- gas-phase reaction AsI3 → AsI2 + I: a collision-limit estimate on ωB97M-V//PBE0-D3(BJ) (remark: not checked against measurements) log10 of an upper bound on the high-pressure rate constant in s⁻¹ (200 °C) -1.2, log10 of an upper bound on the high-pressure rate constant in s⁻¹ (300 °C) 2.0, log10 of an upper bound on the high-pressure rate constant in s⁻¹ (400 °C) 4.2
- gas-phase reaction SeCl(NEtMe) → SeCl + NEtMe: a collision-limit estimate on PBE0-D3(BJ) (remark: not checked against measurements) log10 of an upper bound on the high-pressure rate constant in s⁻¹ (200 °C) -5.9, log10 of an upper bound on the high-pressure rate constant in s⁻¹ (300 °C) -1.7, log10 of an upper bound on the high-pressure rate constant in s⁻¹ (400 °C) 1.3
- gas-phase reaction Pt(CO)3(CNMe) → Pt(CO)2(CNMe) + CO, CNMe: methyl isocyanide: a collision-limit estimate on ωB97M(2)//PBE0-D3(BJ) (remark: not checked against measurements) log10 of an upper bound on the high-pressure rate constant in s⁻¹ (200 °C) 12.1
- gas-phase reaction SOCl2 → SOCl + Cl: a collision-limit estimate on PBE0-D3(BJ) (remark: not checked against measurements) log10 of an upper bound on the high-pressure rate constant in s⁻¹ (200 °C) -6.8, log10 of an upper bound on the high-pressure rate constant in s⁻¹ (300 °C) -2.7, log10 of an upper bound on the high-pressure rate constant in s⁻¹ (400 °C) 0.2
- gas-phase reaction ZnCl(NEt2) → ZnCl + NEt2: a collision-limit estimate on r²SCAN-D4//PBE0-D3(BJ) (remark: not checked against measurements) log10 of an upper bound on the high-pressure rate constant in s⁻¹ (200 °C) -11.1, log10 of an upper bound on the high-pressure rate constant in s⁻¹ (300 °C) -5.9, log10 of an upper bound on the high-pressure rate constant in s⁻¹ (400 °C) -2.2
- gas-phase reaction RuCpEt(CO)2 → RuCpEt(CO) + CO: a collision-limit estimate on ωB97M-V//PBE0-D3(BJ) (remark: not checked against measurements) log10 of an upper bound on the high-pressure rate constant in s⁻¹ (200 °C) 3.2, log10 of an upper bound on the high-pressure rate constant in s⁻¹ (300 °C) 5.8, log10 of an upper bound on the high-pressure rate constant in s⁻¹ (400 °C) 7.6
- gas-phase reaction BiMe2Br → BiMe2 + Br: a collision-limit estimate on ωB97M(2)//PBE0-D3(BJ) (remark: not checked against measurements) log10 of an upper bound on the high-pressure rate constant in s⁻¹ (200 °C) -14.6, log10 of an upper bound on the high-pressure rate constant in s⁻¹ (300 °C) -9.3, log10 of an upper bound on the high-pressure rate constant in s⁻¹ (400 °C) -5.5
- gas-phase reaction Ti(NMe2)(OMe)3 → Ti(OMe)3 + NMe2: a collision-limit estimate on CCSD(T)//PBE0-D3(BJ) (remark: not checked against measurements) log10 of an upper bound on the high-pressure rate constant in s⁻¹ (200 °C) -12.2, log10 of an upper bound on the high-pressure rate constant in s⁻¹ (300 °C) -6.4, log10 of an upper bound on the high-pressure rate constant in s⁻¹ (400 °C) -2.3
- gas-phase reaction Ag(guan) → Ag + guan, guan: N,N'-diisopropyl-2-dimethylamidoguanidinato: a collision-limit estimate on PBE0-D3(BJ) (remark: not checked against measurements) log10 of an upper bound on the high-pressure rate constant in s⁻¹ (200 °C) -2.5, log10 of an upper bound on the high-pressure rate constant in s⁻¹ (300 °C) 0.9, log10 of an upper bound on the high-pressure rate constant in s⁻¹ (400 °C) 3.2
- gas-phase reaction TaCl(OiPr)4 → Ta(OiPr)4 + Cl: a collision-limit estimate on ωB97M(2)//PBE0-D3(BJ) (remark: not checked against measurements) log10 of an upper bound on the high-pressure rate constant in s⁻¹ (200 °C) -34.3, log10 of an upper bound on the high-pressure rate constant in s⁻¹ (300 °C) -25.3, log10 of an upper bound on the high-pressure rate constant in s⁻¹ (400 °C) -19.1
- gas-phase reaction SiI(NMe2)3 → Si(NMe2)3 + I: a collision-limit estimate on CCSD(T)//PBE0-D3(BJ) (remark: not checked against measurements) log10 of an upper bound on the high-pressure rate constant in s⁻¹ (200 °C) -20.8, log10 of an upper bound on the high-pressure rate constant in s⁻¹ (300 °C) -14.1, log10 of an upper bound on the high-pressure rate constant in s⁻¹ (400 °C) -9.5
- the gas-phase reaction SnCl2(NMe3) → SnCl2 + NMe3: a collision-limit estimate on ωB97M-V//PBE0-D3(BJ) (remark: not checked against measurements) log10 of an upper bound on the high-pressure rate constant in s⁻¹ (200 °C) 6.1, log10 of an upper bound on the high-pressure rate constant in s⁻¹ (300 °C) 8.2, log10 of an upper bound on the high-pressure rate constant in s⁻¹ (400 °C) 9.7